{"compound": "Bi6WO12", "space_group": "R-3", "system": "(10-10) surface, ending in Bi over BiO (out of BiO2), half a plane of O, O (out of BiO2) and BiO2", "method": "r2SCAN", "outward displacement of the outermost Bi atoms relative to the slab centre [angstrom]": -0.15}
{"compound": "BiMg2MnO6", "space_group": "R3", "method": "r2SCAN", "site-projected magnetic moment of Bi [Bohr magnetons]": -0.08, "site-projected magnetic moment of Mn [Bohr magnetons]": 2.41}
{"compound": "Mg2C3", "space_group": "C2/m", "system": "point defect Vac(C), position 2a, x/a = 0, y/b = 0, z/c = 0", "method": "DD-RSH-CAM", "remark": "further charges may be stable", "trap level Et − Ev (+1/+2) [eV]": 1.58, "trap depth Ec − Et (+1/+2) [eV]": 1.04, "trap level Et − Ev (0/+1) [eV]": 1.61, "trap depth Ec − Et (0/+1) [eV]": 1.01, "trap level Et − Ev (-1/0) [eV]": 2.02, "trap depth Ec − Et (-1/0) [eV]": 0.60}
{"compound": "baddeleyite-type HfO2", "system": "C(O)–C(O) center", "method": "HSE06", "remark": "C_O–C_O(+4) has rearranged away from the named sites; a level of C_O–C_O may be missing", "binding energy of the complex (C(O)[+1] + C(O)[+3] → (C(O)-C(O))[+4], positive = bound) [eV]": 4.28}